DFT results

Hf5Ga3Si [P63/mcm] was studied in r2SCAN, where its formation energy equals -0.57 eV/atom.
Within r2SCAN+rVV10, Cl₆LiMg₂Na [C2/m] is found to have a formation energy of -2.19 eV/atom.
InPdSm [P6̄2m] was studied in r2SCAN, where its formation energy equals -0.90 eV/atom.
Within r2SCAN+rVV10, iridium diboride (IrB₂) [I4/mmm] is found to have a formation energy of -0.02 eV/atom.
Sc₂Se₄Sr [Pnma] was studied in r2SCAN+rVV10, where its formation energy equals -2.12 eV/atom.
PtSiSr [P2₁3] was studied in r2SCAN, where its formation energy equals -1.10 eV/atom.
Within r2SCAN, Pd₂PtSn₃ [P6₃/mcm] is found to have a formation energy of -0.53 eV/atom.
Within r2SCAN, Rh₃Ti₆Y [P4/nmm] is found to have a formation energy of -0.58 eV/atom.